crystal, space group, system, method, remark, result, experiment
face-centered cubic platinum, -, -, PBE, -, DOS within ~0.2 eV of EF 1.901 states/eV per atom; mean Fermi velocity ⟨vF⟩ 4.050 10⁵ m/s; Hill shear modulus 56.12 GPa; aggregate Young's modulus Y (VRH) 156.4 GPa; C11 302.5 GPa; C12 216.5 GPa, "shear modulus 64 GPa (approximate, depends on sample preparation), Young's modulus 165 GPa (298 K), C11 346.7 GPa (single crystal, 300 K), C12 251 GPa (fcc)"
FeZrH2, #65, -, PBE, -, DOS within ~0.2 eV of EF 0.606 states/eV per atom; spin polarisation of the electronic states near the Fermi level -13.72 %; largest atomic spin magnetic moment 0.505 μB, -
Al2CuCo, #123, using the RhCuAl2 cell parameters, PBE, -, DOS within ~0.2 eV of EF 0.344 states/eV per atom; mean Fermi velocity ⟨vF⟩ 6.387 10⁵ m/s; spin polarisation of the electronic states near the Fermi level -0.63 %; largest atomic spin magnetic moment 0.644 μB, -
Ni2RhFe, #225, using the FeCoNi2 cell parameters, PBE, "doubtful: the run may have ended in a false, metastable or unconverged electronic or spin state", DOS within ~0.2 eV of EF 1.695 states/eV per atom; mean Fermi velocity ⟨vF⟩ 2.513 10⁵ m/s; largest atomic spin magnetic moment 0.001 μB, -
TaMoSe4, #187, -, LDA, -, DOS within ~0.2 eV of EF 0.451 states/eV per atom, -
GeSiCSn, #160, -1% (0001) biaxial strain, PBE+D3(BJ), -, DOS within ~0.2 eV of EF 0.051 states/eV per atom, -
niobium phosphide (NbP), #62, +3.6% (100) biaxial strain, WC, -, DOS within ~0.2 eV of EF 0.430 states/eV per atom, -
sudburyite (palladium antimonide), #194, -, vdW-DF-C09, -, DOS within ~0.2 eV of EF 0.459 states/eV per atom; mean Fermi velocity ⟨vF⟩ 7.878 10⁵ m/s, -
SnZnNiCo, #99, -, rSCAN, -, DOS within ~0.2 eV of EF 0.457 states/eV per atom; mean Fermi velocity ⟨vF⟩ 5.322 10⁵ m/s; spin polarisation of the electronic states near the Fermi level -8.69 %; largest atomic spin magnetic moment 1.053 μB, -
Ag4STe, #166, -, PBE, -, DOS within ~0.2 eV of EF 0.126 states/eV per atom, -
NiMnCoFe3, #99, using the Fe3CoPdNi cell parameters, PBE, -, DOS within ~0.2 eV of EF 1.203 states/eV per atom; spin polarisation of the electronic states near the Fermi level -2.50 %; largest atomic spin magnetic moment 2.742 μB, -
Ru3LaSi2, #191, -, r2SCAN, -, DOS within ~0.2 eV of EF 0.815 states/eV per atom, -